Computed values

| Compound | Symmetry | Theory | Plasma frequency [eV] | √⟨v_F²⟩ [×10⁵ m/s] | Product of resistivity and mean free path [×10⁻¹⁶ Ω m²] | Smallest intraband plasma frequency [eV] | Drude plasma energy (maximum over directions) [eV] | Resistivity–mean free path product along the best axis [×10⁻¹⁶ Ω m²] |
|---|---|---|---|---|---|---|---|---|
| Ba$_6$Bi$_3$O$_2$ | #139 | r²SCAN+rVV10 | 1.58 | 2.45 | 55.6 | 0.30 | 1.92 | 37.5 |
| Ba$_3$Zn$_4$Ga$_4$ | #71 | r2SCAN | 3.48 | 4.28 | 18.3 | 3.09 | 3.86 | 14.6 |
| W3Mo | P2/m | r2SCAN | 7.48 | 9.06 | 8.39 | 7.37 | 7.60 | 8.13 |
| NbFeNiRh | Pmmm | r2SCAN | 4.11 | 4.93 | 16.2 | 4.04 | 4.14 | 15.3 |
| Fe$_6$RhPd$_{12}$ | #148 | r2SCAN | 4.59 | 4.20 | 14.4 | 4.38 | 4.97 | 11.6 |
| CrPt$_9$Al$_2$ | #123 | r2SCAN | 3.42 | 2.73 | 12.9 | 2.68 | 3.74 | 10.9 |
| VSiAs | #129 | r2SCAN | 1.91 | 3.55 | 50.7 | 1.72 | 2.00 | 45.5 |
| Ba$_7$Pd$_2$Ag$_2$ | #44 | r2SCAN | 1.63 | 2.30 | 46.1 | 1.61 | 1.67 | 44.4 |